We ran r²SCAN+rVV10 on the ligand transfer O* + Hhfac → O-H* + hfac*, which hands hfac to a top Cu atom (originally bonded to 3 O) on CuO(111) at zero adsorbate coverage (1.39 nm² surface cell) (remark: r2SCAN+rVV10 distorts this crystal's cell) and found that its d(O–Cu) of the new bond in the product is 2.19 angstrom and its d(H–O) of the new bond in the product is 0.97 angstrom.